First-principles data

Cu2GaScO4 in No. 164, neutral native Ga interstitial (Ga(i)), 32 atoms per supercell by DFT-PBEsol → maximum displacement of a host atom from its unrelaxed position 1.695 angstrom
SnSi5C6 in No. 6 by DFT (LDA) (remark: doubtful: it includes the strain energy of another functional's geometry) → formation energy -0.02 eV per atom
CdBiO2Cl, neutral vacant Cd site (Va(Cd)) in a sheet, 20 atoms per supercell by DFT-PBEsol → vertical distance between the top and bottom atoms 6.062 angstrom, mean outward displacement of first-shell atoms from the defect site 0.343 angstrom, maximum displacement of a host atom from its unrelaxed position 1.827 angstrom
WSSe in No. 8, freestanding sheet, 3 ML by PBE+D3(BJ) (remark: doubtful) → VBM depth below vacuum 4.99 eV
InAlAsP in P3m1, (11-20) surface, 4.1 Å film by DFT-PBEsol → E_vac − E_CBM 3.54 eV
Al2CTe in No. 160, (11-20)-oriented surface, t_film = 3.6 Å by DFT-HSE06 → calculated E_g (direct) 2.387 eV
C49-TiSi2, neutral vacant Si site (Va(Si)) (8-fold site), 30 atoms per supercell by DFT-r2SCAN → electronic density of states near the Fermi level (within about 0.4 eV) 0.310 states/eV per atom
Cd2SeTe in P3m1, (11-20) surface, 6.7 Å film by PBE0@PBE → VBM depth below vacuum 6.47 eV
Pd2Cu3 in No. 166 by EAM (force field) → atomic volume 13.3 Å3/atom
ordered Ga0.25Al0.75N in No. 8, substitutional Cd on the Ga site (Cd(Ga)) (site 1 of 2), 1 out of 4 by DFT-r2SCAN → ΔE_sub 4.29 eV
Ga2S2Te in No. 109, substitutional Sn on the Ga site (Sn(Ga)), 1 out of 12 by DFT (LDA) → total spin moment per cell 0.985 Bohr magnetons, largest local spin magnetic moment μ_spin 0.379 Bohr magnetons
MnVBi2 in No. 164 by DFT (LDA) (remark: doubtful: it includes the strain energy of another functional's geometry) → formation energy 0.37 eV per atom
ordered Si0.5Sn0.375Ge0.125 in No. 215 by DFT-PBEsol → atomic volume 25.5 Å3/atom
ordered Sn0.125Ge0.875 in No. 160, substitutional Ga on the Sn site (Ga(Sn)), 1 out of 4 by PET-OMat-S (machine-learned potential) → ΔE_sub -0.19 eV
K3Au3Sb2 in No. 166 by r2SCAN+D4 (remark: doubtful: it includes the strain energy of another functional's geometry) → formation energy -0.50 eV per atom
RbCd3HgAs3 in Pmm2 by LAK (remark: doubtful: it includes the strain energy of another functional's geometry) → formation energy -0.21 eV per atom
InFe3O6 in No. 146, substitutional Co on the Fe site (Co(Fe)) (site 3 of 3), 1 out of 12 by DFT-PBEsol (remark: doubtful) → calculated width of the largest electronic gap close to E_F 0.334 eV, calculated HOMO-LUMO energy gap ΔE_HL 0.334 eV
TaW3Mo in No. 42, (010)-oriented surface, t_film = 6.7 Å by PET-OMat-S (machine-learned potential) → specific surface energy 2.99 J/m2
Mg3SSeTe in No. 156, (11-20)-oriented surface, t_film = 8.5 Å by HSE06@PBE → calculated electronic band gap 3.12 eV
Fe4Ni in No. 139 by revPBE → electronic density of states near the Fermi level (within about 0.2 eV) 0.892 states/eV per atom, spin polarization near the Fermi level -63.64 %, largest local spin magnetic moment μ_spin 2.769 Bohr magnetons
NbMoN2 in No. 187 by r2SCAN+SOC → electronic density of states near the Fermi level (within about 0.4 eV) 0.404 states/eV per atom
zinc-blende GaBi in F-43m, (110) surface, 6.7 Å film by DFT-PBEsol → electron work function 4.27 eV
HfSF2 in No. 123 by DFT-r2SCAN → lattice parameter along the a axis 4.133 angstrom, c-axis length 4.837 angstrom
YbMg2Sb2 in No. 164, (0001)-oriented surface, t_film = 7.4 Å by DFT-PBE (remark: doubtful: it includes the strain energy of another functional's geometry) → specific surface energy 0.53 J/m2
Zn2SSe in P3m1, (11-20) surface, 7.8 Å film by DFT-PBEsol → mean distance to the closest neighbouring atom 2.303 angstrom, height difference between the highest and lowest nuclei in the film 6.388 angstrom, minimum interatomic distance 2.240 angstrom
TiNbAlC in No. 187, substitutional In on the Al site (In(Al)) (next to 6 Al and 6 Ti), (0001)-oriented, in-plane biaxial strain of +0.5%, 1 of 8 sites doped by DFT-r2SCAN → electronic density of states near the Fermi level (within about 0.4 eV) 0.325 states/eV per atom
TiVC2 in No. 166, (10-10)-oriented surface, t_film = 4.3 Å by DFT (LDA) → electron work function 4.28 eV
NbMo2CrN4 in No. 187 by DFT-PBEsol → lattice parameter along the a axis 2.816 angstrom, c-axis length 11.09 angstrom
ordered CdS0.8Se0.2 in No. 160, (11-20)-oriented surface, t_film = 4.2 Å by DFT-PBEsol → E_vac − E_CBM 3.86 eV
RuPt4 in No. 71 by DFT-PBEsol → calculated electronic band gap 0.00 eV
Ni2InSb in Pmn21, (100) surface, 3.8 Å film by DFT-PBE → electronic density of states near the Fermi level (within about 0.2 eV) 1.020 states/eV per atom
TiMoN2 in No. 164, (10-10)-oriented surface, t_film = 9.8 Å by DFT (LDA) → electron work function 4.23 eV